Simulation summary

DFT (r2SCAN) run on Eu2B5O9(OH)·H2O in #1, europium-151 Mössbauer spectra finished: mean isomer shift against EuF3 = -14.6 mm/s
DFT (r2SCAN) run on Eu3In2O7 in #36, europium-151 Mössbauer spectra finished: mean isomer shift against EuF3 = -2.6 mm/s
r2SCAN+rVV10 run on Eu11Zn6Sb12 in C2/m, 151Eu Mössbauer spectrum finished: mean isomer shift against EuF3 = -10.4 mm/s
r2SCAN+rVV10 run on Eu4Bi2O in #139, europium-151 Mössbauer spectra finished: mean isomer shift against EuF3 = -9.9 mm/s
DFT (r2SCAN) run on Eu2Ta2O7 in #63, europium-151 Mössbauer spectra finished: mean isomer shift against EuF3 = -12.1 mm/s
r2SCAN+rVV10 run on Eu3GaP3 in #64, europium-151 Mössbauer spectra finished: mean isomer shift against EuF3 = -9.1 mm/s
DFT (r2SCAN) run on EuAuGe in Imm2, 151Eu Mössbauer spectrum finished: mean isomer shift against EuF3 = -9.0 mm/s
r2SCAN+rVV10 run on Eu4As2O in #139, europium-151 Mössbauer spectra finished: mean isomer shift against EuF3 = -9.3 mm/s
r2SCAN+rVV10 run on Eu3AsSe2 in #71, europium-151 Mössbauer spectra finished: mean isomer shift against EuF3 = -8.1 mm/s
DFT (r2SCAN) run on Eu5(PO4)3Cl in P63/m, 151Eu Mössbauer spectrum finished: mean isomer shift against EuF3 = -14.3 mm/s
DFT (r2SCAN) run on Eu2B5O9Br in #34, europium-151 Mössbauer spectra finished: mean isomer shift against EuF3 = -14.6 mm/s
DFT (r2SCAN) run on KEu2MoO6 in #12, europium-151 Mössbauer spectra finished: mean isomer shift against EuF3 = -5.2 mm/s